- RuSi (ruthenium monosilicide) in Pm-3m, no. 221, vacancy-mediated migration of lanthanum, on Ru's site, paired with a vacancy of Ru: optB86b-vdW on r²SCAN geometries (remark: not checked against measurements; a lower resting form in this method isn't counted) solute–vacancy binding energy (positive = attractive) 0.91 eV